Simulation summary

Hg2MoSe2 [P-3m1, #164] was studied in HSEsol, where its enthalpy of formation equals -0.45 eV atom⁻¹.
Cs2Li5Zn2Cl11 [R3, #146] was studied in r2SCAN, where its enthalpy of formation equals -1.89 eV atom⁻¹.
Within r2SCANh, Lu5Ta2Nb3O20 [C2/c] is found to have an enthalpy of formation of -3.48 eV atom⁻¹.
Within r2SCAN+rVV10, CsIO4 [I4_1/a, #88] is found to have an enthalpy of formation of -0.80 eV atom⁻¹.
Within r2SCAN, Li2EuO2 [P-3m1, #164] is found to have an enthalpy of formation of -2.31 eV atom⁻¹.
Within r2SCAN+U, NaCo2VO6 [Cm, #8] is found to have an enthalpy of formation of -1.67 eV atom⁻¹.
Within r2SCAN, Pd2AgSi [P4/mmm, #123] is found to have an enthalpy of formation of -0.39 eV atom⁻¹.
Experimentally, NaFeO2 (Pna21) has a formation enthalpy of -698.3 kJ/mol (orthorhombic, 298 K). NaFeO2 [Pna21] was studied in r2SCAN+U, where its enthalpy of formation equals -1.80 eV atom⁻¹.